Simulation summary

Formula; Symmetry; Case; Theory; Remark; Result
the reaction RhCp(CO)2(g) + 1/2 CH3OH(g) → Rh(s) + CpH(g) + 1/2 HCHO(g) + 2 CO(g); -; -; optB88-vdW//rev-vdW-DF2; this method missed its lab check, putting depositions too far uphill; "reaction energy without zero-point or thermal corrections 1.82 eV; reaction Gibbs energy at 200 °C with all gaseous species at partial pressures of 1 bar 0.30 eV; reaction Gibbs energy at 300 °C with all gaseous species at partial pressures of 1 bar 0.02 eV; reaction Gibbs energy at 400 °C with all gaseous species at partial pressures of 1 bar -0.26 eV"
amorphous indium gallium zinc oxide with an atomic ratio of In:Ga:Zn = 3:2:1; -; "O atom (neighbours Ga at 1.85 Å (which has 4 O), Zn at 1.95 Å (4 O), In at 2.23 Å (5 O); 2.53 Å from the defect) at interstitial H (charge -1; as H on metal; nearest metals In at 1.8 Å, Zn at 2.1 Å, Ga at 2.7 Å, Zn at 3.1 Å and Ga at 3.5 Å)"; r²SCAN; "not checked against measurements; a learned potential made the glass; usually not the lowest form at this charge; without the cell's charged background, about 0.2 eV higher per unit of positive charge; with the core hole its sign may differ"; "initial-state contribution to the O 1s binding energy shift from the average over O atoms in the defect-free film -0.29 eV; initial-state chemical shift of the O 1s XPS binding energy from the same atom's defect-free value -0.64 eV"
adsorbate-free TiC(100); -; ordered monolayer of the phosphonic acid C6H7O3P (R-PO(OH)2 → RPO3H* + ½ H2, R = phenyl), 3.06 molecules/nm², 2 per cell; rev-vdW-DF2; not checked against measurements; "ΔE_rxn per molecule (vs uncoated surface + gas, negative if favourable) -1.99 eV; energy change per unit area on reaction of the gas with the uncoated surface (negative if energy is released) -6.1 eV/nm²; bare-surface work function Φ_0 4.69 eV"
orthorhombic NiSi; #62; randomly distributed Cu_Ni substitutional defects, 12.0 defects per 100 lattice sites, i.e. 24% of the Ni sublattice; LDA on PBEsol geometries; a cell changed shape, which a film might not allow; DOS at E_F 0.35 states/(eV atom)
trigonal Ta₂N; #162; Br bound to the N vacancy, symmetry-distinct N site of lowest energy, 6 Br–Ta and 3 Br–N contacts, vacancy creation included, Br via conversion of HBr to H₂, elemental N reservoir; PBEsol on rescaled r2SCAN geometries; not checked against measurements; "energy of solution ΔE_sol (ZPE not included) 8.90 eV; ΔE_sol (with r2SCAN ZPE correction) 8.92 eV"
MgO; Fm-3m; F on O's site next to F on O's site, charge +1, spin 1/2, about D2h symmetry, nucleus: O with 6 Mg at 2.10 Å, 4.77 Å from the atom with the most spin, mean of 2 alike; r2SCAN on HSE06 geometries; "this charge is never the stable one; in a test radical the isotropic part was over 25% off the all-electron value"; "isotropic ¹⁷O hyperfine constant A_iso -14.7 MHz; A_dip(¹⁷O) (A∥ = A_iso + 2A_dip) -0.30 MHz"
an O vacancy with added N near the interface of amorphous Al2O3 on amorphous InGaZnO4; -; 2.0 Å into the amorphous Al2O3 from interface 1; TASK; "one site in one model; shallow levels aren't counted; the defect moves or rebonds away from this site; includes a wider rearrangement of the stack; a more oxidized form may be more stable"; stable defect charge at E_F − E_V = 0, with E_V that of a-InGaZnO₄ 5 e
amorphous indium gallium zinc oxide with an atomic ratio of In:Ga:Zn = 3:1:1; -; "O atom (bonded to 1 In and 2 Ga; to 2 In and 2 Ga without the defect; 2.99 Å from the defect) at an O vacancy holding two H (charge 0; as two H on metals; the missing O was bonded to 2 In and 1 Ga; nearest metals In at 1.8 Å, Ga at 2.0 Å, In at 2.9 Å, Zn at 3.1 Å and In at 3.3 Å)"; r²SCAN; "not checked against measurements; a learned potential made the glass; includes a lasting rearrangement of the glass; with the core hole its sign may differ"; "initial-state contribution to the O 1s binding energy shift from the average over O atoms in the defect-free film 0.69 eV; initial-state chemical shift of the O 1s XPS binding energy from the same atom's defect-free value 0.08 eV"
amorphous indium gallium zinc oxide with an atomic ratio of In:Ga:Zn = 1:4:1; -; "O atom (bonded to 2 In and 2 Ga; 2.81 Å from the defect) at an O vacancy holding one H (charge -1; as H on metal; the missing O was bonded to 1 In, 2 Ga and 1 Zn; nearest metals Zn at 2.1 Å, In at 2.2 Å, Ga at 2.2 Å, Ga at 2.8 Å and Zn at 3.1 Å)"; LAK on r2SCAN geometries; "such values missed their lab check; a learned potential made the glass; it may ionize in a larger cell; metals trap two of the electrons, and in HSE06 such forms are almost never as stable as charge +1"; ¹⁷O quadrupolar coupling constant C_Q -2.20 MHz
splitting of chemisorbed CH₂CHNCH₂ into adsorbed CH₂CHNCH and a hydrogen adatom on Al-terminated NiAl(100); -; -; optB88-vdW//rev-vdW-DF2; the same calculation in rev-vdW-DF2 missed its lab check; "reaction barrier measured from the adsorbed reactant 0.99 eV; apparent activation energy relative to the gas-phase reactant -2.46 eV"
CaF2(111); -; reaction CaH2* → Ca vacancy + CaH2(g) at a top Ca atom (originally bonded to 7 F), 1.52 nm² cell; ωB97M-V//r2SCAN+rVV10; not checked against measurements; desorption energy (E_des) of the etch product 6.15 eV
baddeleyite-type HfO₂; -; nearest-neighbor Mg_Hf–Y_Hf pair, charge 0, spin 1/2, about C1 symmetry, nucleus: Mg with 6 O at 1.98 to 2.30 Å, part of the defect, 2.3 Å from the atom with the most spin; PBEsol on HSE06 geometries; the sign means little, as η is near 1; e²qQ/h for ²⁵Mg -4.28 MHz
amorphous indium gallium zinc oxide with an atomic ratio of In:Ga:Zn = 2:1:3; -; "O atom (bonded to 2 In and 1 Zn; 3.71 Å from the defect) at an O vacancy holding one H (charge -1; as H on metal; the missing O was bonded to 2 In and 2 Zn; nearest metals In at 1.4 Å, In at 2.3 Å, Zn at 2.4 Å, Zn at 3.1 Å and Zn at 3.1 Å)"; LAK on r2SCAN geometries; "such values missed their lab check; a learned potential made the glass; it may ionize in a larger cell; metals trap two of the electrons, and in HSE06 such forms are almost never as stable as charge +1"; ¹⁷O quadrupolar coupling constant C_Q 4.51 MHz
polar orthorhombic ZrO₂ (Pca2₁) with C on 1.56% of anion sites, charge-compensated by vacancies on 1.56% of O sites; -; homogeneous switching via polar/spacer layer exchange, stress-free Zr₃₂CO₆₂ cell; GGA-PBEsol; "the same calculation in r2SCAN+rVV10 missed its lab check; real films switch at far lower fields"; "E_c,int from the path's maximum slope, forward direction 6.5 MV/cm; intrinsic coercive field for backward switching, from the steepest slope of the energy path 5.7 MV/cm"
orthorhombic IrSi; #62; S bound to the Ir vacancy, S coordinated by 4 Si and 1 Ir, vacancy formation energy included, S referenced to S₂ gas and removed Ir to elemental Ir; r²SCAN; not checked against measurements; "energy of solution ΔE_sol (ZPE not included) 1.85 eV; solution energy E_sol including zero-point energy 1.89 eV"
Cu3Sn; Pmmn; cleavage on the (100) plane, D0a structure, axes b < c < a, cut between atomic planes 1.35 Å apart, with Cu and Sn outermost on one side and Cu on the other; RPBE on rescaled r2SCAN geometries; not checked against measurements; "ideal work of separation to form two surfaces relaxed with (1×1) periodicity 1.645 J/m²; ideal work of separation W_sep to create two unrelaxed surfaces 1.914 J/m²; ideal cleavage strength (rigid separation, estimated at the opening where the r2SCAN stress peaks) 12.3 GPa"